H migration by the interstitial mechanism in Mo2C (Pbcn) (at the highest saddle for diffusion along [001], H next to 3 Mo and 1 C) was studied in r²SCAN, where its shortest H-Mo interatomic distance equals 1.74 angstrom, its shortest H-C interatomic distance equals 2.24 angstrom, its separation of the hydrogen atom from the closest ideal H-neighboring molybdenum lattice site equals 1.57 angstrom and its H hop length equals 1.78 angstrom.

the bcc Mo Σ5 (310)[001] symmetrical tilt grain boundary containing H (interstitially segregated, 3.19 solute atoms per square nanometre) was studied in r²SCAN, where its d<sub>min</sub>(H-Mo) equals 1.99 angstrom, its Bader charge on the hydrogen solute equals -0.45 e and its Δδ<sub>n</sub> (normal expansion, relative to clean GB) equals 0.03 angstrom.